DFT results

## Ru substituting on the Cu site at the (211) twin interface in the θ phase CuAl2, Cu substitutional site, 0.7 Å off the boundary plane, 1 solute/0.74 nm²
r²SCAN results
remark: not checked against measurements
solute binding energy relative to a substitutional site in bulk CuAl2, negative if bound: 0.17 eV